First-principles data

[HSE06@PBE] Na4SnO4 in P-1, -4.5% uniaxial strain along [001]: calculated band gap = 3.77 eV
[PBEsol] Ti2YKO6 in #121: formation energy = -3.06 eV/atom
[MACE-MPA-0 (machine-learned potential)] Pt3Nb in #221: shear modulus (Hill average) = 75.61 GPa, Young's modulus (Hill average) = 204.6 GPa, elastic constant C11 = 321.6 GPa, elastic constant C12 = 186.6 GPa, elastic constant C44 = 81.58 GPa, Poisson's ratio (Hill average) = 0.353
[PBEsol] MnCoLi6N4 in #23, (001) biaxial strain, ε = -1.5% (remark: doubtful): volume = 8.4 Å³/atom
[PBEsol] wurtzite MnO in P63mc, spins ferromagnetic: density of states within about 0.4 eV of the Fermi level = 0.213 states/eV per atom, spin polarisation near the Fermi level = 14.90 %, largest spin moment on one atom = 4.409 μB [lab value: MnO (Fm-3m): ordered moment 4.58 μB (for Mn)]
[LDA] TaNb2N3 in Cmcm, Cmcm order with 56% unlike pairs (remark: doubtful: it includes the strain energy of another functional's geometry): energy relative to the Amm2 order = -1.080 meV/atom
[SevenNet-0 (machine-learned potential)] Zn2ScGe in #123: bulk modulus = 91 GPa
[optB88-vdW] cubic HfSrO3: formation energy = -3.78 eV/atom [lab value: HfSrO3 (Pnma): formation enthalpy -426.26 kcal/mol (298 K)]
[optB88-vdW] GeSi4C5 in #160: electron effective mass = 0.31 m_e
[rSCAN] AlTa in #123: calculated band gap = 0.00 eV [lab value: AlTa (phase not stated): band gap 0 eV (metallic, no gap)]
[PBEsol] AlSc3N4 in #65, uniaxial [001] strain of +1%: volume = 10.6 Å³/atom
[PET-MAD-S 1.6 (machine-learned potential)] Mo2W2Nb in #69, (100) biaxial strain, ε = +2%: volume = 16.7 Å³/atom
[LDA] Al3NiPt in #156: density of states within about 0.2 eV of the Fermi level = 0.216 states/eV per atom
[PBE+U] CoFeLa4O8 in #65: formation energy = -3.01 eV/atom
[rSCAN] CuAlSiO4 in I212121, at 3 GPa (remark: doubtful): hole mass (harmonic mean over directions) = 6.591 m_e
[LDA] BaTiS3 in P63/mmc: formation energy = -1.87 eV/atom
[PBEsol] ZrCl4 in #13: calculated band gap = 3.50 eV
[PBEsol] Ni2GeSi in #26, (001) biaxial strain, ε = -1.5%: longest distance from Ni to its first shell of neighbours = 2.741 Å, strain normal to the (001) plane = 1.838 %
[PBE] RuTi2SeS2 in #5: density of states within about 0.4 eV of the Fermi level = 0.723 states/eV per atom
[PBE] Ru4N in #221, keeping the Fe4N lattice: calculated band gap = 0.00 eV
[r²SCAN] HfSi3O8 in #21 (remark: without LO-TO splitting): highest zone-center phonon = 952 cm-1
[rev-vdW-DF2] VNbO5 in #8, under biaxial strain of +3% in the (001) plane, other dimensions fixed (remark: doubtful): electron effective mass = 3.29 m_e
[PBEsol] Ba2YNbO6 in Fm-3m, +3.6% shear strain between [110] and [001]: mean distance to the nearest neighbour = 2.196 Å, shortest distance from Ba to its first shell of neighbours = 2.915 Å, longest distance from Ba to its first shell of neighbours = 3.046 Å
[PBE0+D4] GaInO2 in #194: calculated band gap = 0.00 eV